DFT results

At the r2SCAN ΔSCF level, an In atom (with a share of the trapped electrons; neighbours O at 2.07, 2.17 and 2.24 Å; nearest metal In at 2.91 Å; 1.82 Å from the defect) at an O vacancy (charge 0; the missing O was bonded to 2 In, 1 Ga and 1 Zn; nearest metals In at 1.8 Å, In at 1.9 Å, Ga at 2.2 Å, Zn at 2.5 Å and Ga at 3.6 Å) in amorphous In-Ga-Zn oxide (In:Ga:Zn = 1:3:2) (remark: not checked against measurements; a learned potential made the glass) shows an In 3d core-level shift (CLS) from the mean In binding energy in the pristine film of -0.42 eV. At the optB88-vdW//rev-vdW-DF2 level, SiH4 surface species on a CoSi2(111) slab with silicon termination (remark: the same calculation in rev-vdW-DF2 missed its lab check on binding energies; an adsorbed state has a lower form, perhaps behind a barrier) shows an adsorption free energy in the harmonic approximation at 200 °C and 10 Pa of 0.67 eV, an adsorption free energy in the harmonic approximation at 300 °C and 10 Pa of 0.85 eV and an adsorption free energy in the harmonic approximation at 400 °C and 10 Pa of 1.02 eV. At the r2SCAN + defect scattering theory level, interstitial Zr in ZrAl in Cmcm (having pushed one Al off its site) (remark: not checked against measurements; less reliable, as a host atom has left its site; may depend on the cell's size; another form may be the real one) shows an orientationally averaged specific residual resistivity (dilute limit) of 58.9 μΩ cm per at.%, an a-axis residual resistivity per atomic percent in the dilute limit of 25.0 μΩ cm per at.%, a Δρ_0,b/c in the dilute limit of 78.7 μΩ cm per at.% and an out-of-plane (c-axis) residual resistivity per at.%, dilute limit of 72.9 μΩ cm per at.%. According to DFT (r2SCAN), an In atom (bonded to 5 O; 3.34 Å from the defect) at interstitial H (charge -1; as a hydroxyl; nearest metals Zn at 2.6 Å, In at 2.8 Å, Ga at 2.9 Å, Ga at 2.9 Å and In at 3.1 Å) in amorphous InGaZnO4 of low density (5.53 g/cm³) (remark: not checked against measurements; a learned potential made the glass; it may ionize in a larger cell; metals trap two of the electrons, and in HSE06 such forms are almost never as stable as charge +1; without the cell's charged background, about 0.2 eV higher per unit of positive charge; with the core hole its sign may differ) has an initial-state In 1s core-level binding energy shift relative to the In average in the defect-free film of 0.28 eV and an In 1s binding energy shift in the initial-state approximation, relative to the same atom without the defect of 0.11 eV. At the r2SCAN+rVV10//rev-vdW-DF2 level, SiH* dissociation into H* and Si* on O-covered Mo(110) (10.7 O atoms nm⁻²) (1.12 nm² of surface per periodic cell) (remark: the same calculation in rev-vdW-DF2 missed its lab check on clean surfaces' barriers; the layer has a lower arrangement that the search missed; the barrier may be far too high, as the path may not begin at the reactant's lowest pose; the layer rearranges into a higher form than its reference, and a lower one may exist; the saddle is mainly another motion than the bond's breaking) shows an activation energy (E_a) relative to the adsorbed reactant state of 0.60 eV and a change in apparent activation energy relative to the clean surface, both measured from the gas phase of 0.75 eV. At the r2SCAN ΔSCF on HSE06 geometries level, an N atom (bonded to 1 Al at 1.91 Å and 3 Ga at 1.94 to 1.97 Å; 3.2 Å from the defect's centre; 6.1 Å into the Al0.25Ga0.75N from the interface at the N face (000-1) of Al0.25Ga0.75N) at an N vacancy (charge +1; 6.1 Å into the Al0.25Ga0.75N from the interface at the N face (000-1) of Al0.25Ga0.75N) in a stack of Al2O3 layer on the (0001) surface of Al0.25Ga0.75N (remark: atoms' shifts narrowly missed their lab check; one small model of the interface; the glass has partly ordered) shows a N 1s core-level shift relative to the mean binding energy inside defect-free Al0.25Ga0.75N of 0.42 eV. At the HSE06 + a hydrogenic model with r2SCAN's band mass level, Br on N's site in wurtzite GaN in P63mc (remark: the host's gap may be too narrow) shows a (+2/+1) defect level above the top of the valence band of 3.10 eV, a (+2/+1) defect level below the bottom of the conduction band of 0.11 eV, a (+1/0) defect level above the top of the valence band of 3.19 eV and a (+1/0) defect level below the bottom of the conduction band of 0.03 eV. At the DFT (LDA) level, polar orthorhombic (Pca21) Hf0.5Zr0.5O2 with Ca on 3.12% of the cation sites and compensating vacancies on 1.56% of the O sites ((111) film at +3% biaxial strain, one quasi-random Zr16Hf15CaO63 cell) (remark: not checked against measurements) shows a mean strain-clamped static permittivity, electronic plus ionic of 27.5, an out-of-plane static dielectric constant at fixed strain of 26.2, a mean electronic dielectric constant of 5.25, a static dielectric constant for E ∥ a (long axis), clamped cell of 22.4, an ε_22^S (static) of 29.6 and a static relative permittivity ε_r along the polar c-axis at constant strain of 30.6. According to r2SCAN+rVV10, a substitutional Zr atom occupying the Nb site at the (11-20) wall between 180° domains in R3c LiNbO3 (Y wall, defect charge -1, fractional position (0, 0, 0) in the non-polar parent's rhombohedral cell, areal density one defect per 82 Å²) (remark: not checked against measurements) has a domain-wall motion barrier without the defect, for the same wall area of 0.212 eV. According to harmonic transition-state theory on RPBE//rev-vdW-DF2, the elementary step MoF3* + * → MoF2* + F* on Mo5Si3(110) with Si termination has a log10 of the rate constant of the forward reaction in s⁻¹ at 200 °C of 11.3, a log10 of the rate constant of the forward reaction in s⁻¹ at 300 °C of 11.6, a log10 of the rate constant of the forward reaction in s⁻¹ at 400 °C of 11.8 and a common logarithm of the rate constant of the back reaction in s⁻¹ per site, at 300 °C and unit coverages of 6.2. At the r2SCAN+rVV10 level, Al in place of Zr paired with a vacancy of O at the 180° domain wall on (010) in polar orthorhombic (Pca21) ZrO2 (with the tetragonal pattern reversed and the polar layers in register, which is locally Pbca, charge +1, defect at (0, 0, 0) and (0.25, -0.25, 0.25) of the non-polar parent's cell, 3-fold O site, one defect per 54 Å² of wall) shows a minimum bond length at Al in the minimum-energy configuration at the domain wall of 1.83 angstrom, a Bader charge of Al at its most stable site at the domain wall of 2.59 e, a minimum Al bond length in the lower-energy domain of 1.83 angstrom and a Bader charge of Al in its preferred domain of 2.59 e. According to scalar-relativistic r2SCAN, an isolated pair of neutral Y and Pd atoms (lowest electronic state found, spin-unrestricted) has a ⟨S²⟩ value at R = 0.7 Å of 3.76, a ⟨S²⟩ value at R = 0.8 Å of 0.77, a ⟨S²⟩ value at R = 0.9 Å of 0.77, a ⟨S²⟩ value at R = 1 Å of 0.77, a ⟨S²⟩ value at R = 1.1 Å of 0.77 and a ⟨S²⟩ value at R = 1.2 Å of 0.76.